When Ga₂InAs₃ (space group C2) is calculated with HSE06 hybrid DFT, the calculated energy band gap is 0.87 eV.